Computed values

With PBEsol ΔSCF on r²SCAN+rVV10 geometries, we obtain for a surface Al atom (bonded to 3 N, and to C of the adsorbate; level with the adsorbate-free surface's top heavy atom) beside intact adsorbed GaEt3 on AlN(101̄0) (clean surface) (areal coverage of 1.08 per square nanometer) (remark: its lab check passed, but had no case like this; its calibration, in a metal, may not carry over; at best metastable, as a reacted form is lower) an Al 2p3/2 BE (vs. E_vac of the adsorbate-free surface, one-point calibration to experiment) of 78.02 eV.

With r²SCAN on HSE06 geometries, we obtain for an aluminum–fluorine defect pair (Al_Ge–F_O) in α-quartz germanium oxide (charge +1, spin 1/2, about C1 symmetry, nucleus: Ge with 4 O at 1.72 to 1.84 Å, 1.84 Å from the atom with the most spin) (remark: HSE06, which gave the structure, may spread the hole too far) a CQ(⁷³Ge) of -44.5 MHz and a Voronoi atomic spin population ρ of -0.009 electrons.

With r²SCAN on HSE06 geometries, we obtain for C on Si's site next to Hf on Si's site in beta-Si3N4 (space group P63/m) (charge -3, spin 1/2, about C1 symmetry, nucleus: C with 2 N at 1.38 to 1.42 Å and 1 Si at 1.93 Å, part of the defect and with the most spin) a Voronoi atomic spin population ρ of 0.528 electrons.

Calculations on an O atom (bonded to 1 In and 2 Ga at 1.85 to 2.32 Å) in In-Ga-Zn oxide (amorphous, 3:2:1 metal atomic ratio) (pristine structure from quench run 6) with r²SCAN with semicore states (remark: such values missed their lab check; a learned potential made the glass; the sign means little, as η is near 1) yield an oxygen-17 quadrupolar coupling C_Q of 4.79 MHz.

Calculations on O_i in a-In-Ga-Zn-O (In:Ga:Zn = 1:3:6) (at a site where it rests at charge 0 as a peroxide ion, with O bonded to Ga at 1.92 Å, Zn at 2.02 Å, and O bonded to Zn at 2.05 Å, Zn at 2.06 Å, In at 2.65 Å) with r²SCAN (remark: a learned potential made the glass; not checked against measurements, and a related check on crystals missed; a single hole may be bound too weakly; one site in one model) yield a (-/0) charge transition level above the VBM of 0.35 eV.

Calculations on the reaction H(g) + CH3* → CH4(g) (abstraction by a radical) at a surface Si atom on otherwise H-covered 3C-SiC(001)-2×1 (a neighbouring Si bears H, 1.52 nm² cell) with HSE06-D3(BJ)//r²SCAN+rVV10 (remark: not checked against measurements) yield a net reaction energy including product desorption, from separated reactants to separated products of -1.07 eV, a ΔE_rxn from the separated reactants to the adsorbed products, prior to desorption of -1.20 eV and an E_des (product) of 0.13 eV.

With r²SCAN molecular dynamics, we obtain for a recoiling F atom in aluminum trifluoride (AlF₃) (α-AlF₃ structure, struck atom bonded to 2 Al, 176-atom cell, T = 0 K, recoil about 3° off [101̄0] and 49° off the nearest bond vector, passing 0.3 Å from the F atom 5.0 Å ahead, one 29.7 eV recoil run) a PKA displacement at t = 340.71 fs of 4.08 Å.

Calculations on CH₃CH₂OH* dissociation to CH₃CH₂O* and H* on the Mo(110) surface with 2.3 preadsorbed EtCp ligands per nm² (cell cross-section 1.75 nm^2) with harmonic transition-state theory on RPBE//rev-vdW-DF2 yield a log10 of the reverse reaction rate per site in s⁻¹ at unit coverages and 300 °C of -0.8.

With r²SCAN, we obtain for rutile GeO₂ (P42/mnm) containing 2.2×10²¹ cm⁻³ substitutional Ta on Ge sites (6.25% site fraction) (periodic dopants in charge state q = 0, undoped lattice parameters from r2SCAN, w/o SOC) (remark: the same calculation in HSE06 missed its lab check; dopant states pin the Fermi level, so the carrier count is an estimate) a Fermi level relative to the valence band maximum of 3.129 eV and an optical band gap widening of 0.734 eV.

Calculations on solid Re(C8H7)(CO)3 (C8H7 has SMILES C1=Cc2ccc[c-]2C1) (2 formula units per primitive cell of the P1̄ molecular crystal) with r²SCAN+rVV10//rev-vdW-DF2 (remark: the same calculation in rev-vdW-DF2 missed its lab check on differences between like compounds; melting and decomposition are ignored; a very soft mode may overstate the entropy and pressure) yield a base-10 logarithm of the vapor pressure in Pa at 25 °C of -2.0, a base-10 logarithm of the vapor pressure in Pa at 75 °C of 0.6, a base-10 logarithm of the vapor pressure in Pa at 125 °C of 2.6 and a T_subl at p_sat = 1 Torr of 384 K.

Calculations on a Zr atom (in Cl3Zr; bonded to 3 Cl, and to 2 F of the surface) of reacted ZrCl4 (split into Cl3FZr (with F from the slab, on F) and Cl (on Si)) on fluorine-passivated Si(111) surface with one F per outermost Si atom (areal coverage of 0.87 per square nanometer) with HSE06 ΔSCF on r²SCAN+rVV10 geometries (remark: its lab check passed, but had no case like this; an idealized termination; its calibration, in a metal, may not carry over; other products may be lower; less sure, as electrons probably drifted into a level that the hole pulls down; less sure for a transition metal in a compound) yield a Zr 3d5/2 BE (vs. E_vac of the adsorbate-free surface, one-point calibration to experiment) of 188.83 eV.

Calculations on beryllium substituting for aluminum (Be_Al) in titanium trialuminide (TiAl₃) (space group #139) (lowest-energy inequivalent site) with PBEsol on r²SCAN geometries (remark: not checked against measurements) yield a dissolution energy of Be with elemental bulk Be and Al as reference states of 0.95 eV.

Calculations on ZnSe:P (F-43m, [P] = 1.4×10²¹ cm⁻³, 6.25% of the Se sublattice) (periodic dopants in charge state q = 0, undoped lattice parameters from r2SCAN, w/o SOC) with TASK on r²SCAN geometries (remark: not checked against measurements) yield an energy shift upon doping of the lowest component of the split valence band maximum of -0.567 eV, a share of the valence-band-edge spectral weight in the lowest split level of 10 %, a doping-induced shift of the second-lowest sublevel of the split valence band edge of 0.216 eV and a spectral weight (SW) of the second lowest of the levels split from the top of the valence band of 89 %.

With r²SCAN, we obtain for P on Si's site with added H near the interface of nitrided SiO2 on the polar faces of 4H-SiC (3.3 Å into the 4H-SiC from interface 1, the Si face, (0001), of 4H-SiC against nitrided SiO2) (remark: one site in one model; the passivant doesn't stay bonded at the defect; its depth differs with its charge; not checked against measurements) a binding energy with respect to free atomic hydrogen (positive when bound) for EF at the valence band edge of 4H-SiC of 1.22 eV.

With optB88-vdW//rev-vdW-DF2, we obtain for the CH₂CC–H bond-breaking step CH₃CC* → CH₂CC* + H* on Al-terminated D023-ZrAl₃(110) (remark: not checked against measurements) a reaction energy relative to isolated adsorbed species, without coadsorbate interactions of 0.12 eV.

Calculations on a phosphorus–vacancy defect pair (P_Si–v_Zr) in zircon (ZrSiO₄) (charge -1, C1 symmetry, further mode above the host's phonon bands: the only one, largest on an O with 1 Si and 1 Zr as neighbours) with r²SCAN yield a vibrational frequency in the harmonic approximation of 1168 1/cm.

With r²SCAN+rVV10 on r²SCAN geometries, we obtain for an extra Sn atom in organosilicate glass (SiCOH) with one methyl group to each Si (charge 0, mean over cells' lowest sites) (remark: not checked against measurements; the glass is a bond-switching model) an E_sol vs. bulk Sn of 2.09 eV and a solution energy (atomic Sn reference) of -1.30 eV.

With RPBE//rev-vdW-DF2, we obtain for the reaction AlH(dmap)* → Al(dmap)* + H* on Al-terminated Ni2Al3(10-11) (dmap: 1-dimethylamino-2-propoxide) (remark: this method puts whole depositions too far uphill) a reaction energy relative to isolated adsorbed species, without coadsorbate interactions of -0.06 eV.

With transition-state theory on ωB97M-V//r²SCAN+rVV10, we obtain for the reaction PH2* → PH* + H* (decomposition of an adsorbed fragment; the group's H moves to a surface C atom that is bonded to its site) at the two atoms of one dimer (C-PH2 and bare C) on diamond(001) (2×1), H-covered apart from the site (periodic surface cell, 1.01 nm²) (remark: r2SCAN+rVV10 missed its lab check on barriers) a log10 of the rate constant in s⁻¹ at 700 °C of 9.1, a log10 of the rate constant in s⁻¹ at 900 °C of 9.8 and a log10 of the rate constant in s⁻¹ at 1100 °C of 10.3.

Calculations on F⁻-induced Ge–O bond scission in the GeO₂ model cluster Ge(OGeH₃)₂(OH)-OGeH₃ in water (microsolvated by 3 extra waters, 1 mol/L etchant, associative route) with ωB97M-V/SMD//B3LYP-D4 (remark: this method missed its lab check; in ωB97M-V/SMD it lies below a neighboring minimum, so is no barrier from that side) yield a free energy of the third transition state (Ge-O bond breaking) with respect to the isolated reactants at 25 °C of 66.7 kJ mol⁻¹.

Calculations on the open step along [11-2] on the (111) surface of Pt (space group Fm-3m) (unreconstructed, one layer high, from the vicinal (465) surface with terraces 13.8 Å wide, for the Pt atom with 10 neighbours within 3.32 Å) with PBEsol yield a displacement Δz from the ideal bulk site along the outward normal of the vicinal surface of 0.22 Å, an average bond length change relative to bulk of 1.0 % and an εd − EF (occupied states only) of -2.78 eV.

With HISS, we obtain for sodium substituting for gallium (Na_Ga) in monoclinic gallia (at the Ga site with 6 O neighbors (average distance 2.00 Å), spin moment 0 μB in the 0 charge state and 1 μB in the -1 charge state) (remark: a lower electronic state was found; one vibration describes it poorly; the host also self-traps holes; from an extrapolated curve; such barriers missed their lab check, and real ones can be far lower) an activation barrier for capture of a hole at charge -1, Marcus model of 0.33 eV.

Calculations on C diffusion along the (11-24)[1-100] symmetric tilt grain boundary in hcp Ru with PBEsol (remark: the same calculation in r2SCAN missed its lab check) yield a solute segregation energy from the preferred site in bulk ruthenium (negative for binding) of -1.47 eV.

With PBEsol on r²SCAN geometries, we obtain for Bi on Zr's site in ZrB2 (space group P6/mmm) (remark: not checked against measurements; may not be converged with the cell's size) a dissolution energy of Bi with elemental bulk Bi and Zr as reference states of 8.11 eV.